Simulation summary

According to a dielectric-dependent hybrid + spin-orbit coupling, K0.5Ag0.5Ta0.5Nb0.5O3/SrHf0.75Ti0.25O3, pseudomorphic on K0.5Ag0.5Ta0.5Nb0.5O3(001) has a valence-band edge of K0.5Ag0.5Ta0.5Nb0.5O3 above that of SrHf0.75Ti0.25O3 of 0.351 eV, a calculated band gap Eg of K0.5Ag0.5Ta0.5Nb0.5O3 of 3.11 eV and a calculated band gap Eg of SrHf0.75Ti0.25O3 of 4.96 eV.